Computed values

Task: estimate the DFT-HSE06 result for I<sub>4</sub>O<sub>3</sub>W<sub>2</sub> [#12] (remark: doubtful: it includes the strain energy of another functional's geometry).
Answer: formation energy from the elements -1.07 eV per atom

Task: estimate the SevenNet-0 (machine-learned potential) result for PRuSb [#31].
Answer: formation energy from the elements -0.41 eV per atom

Q: What does rev-vdW-DF2 give for Nb2Pt2S4Te3Se [P1] (remark: doubtful: it relaxed to a cell whose proportions differ from the given one's by over 8%)?
A: The formation energy from the elements is -0.60 eV per atom.

Task: estimate the rVV10 result for a nanosheet of BrIS<sub>2</sub>Sc<sub>2</sub> [#25] (1 ML).
Answer: formation energy from the elements -1.92 eV per atom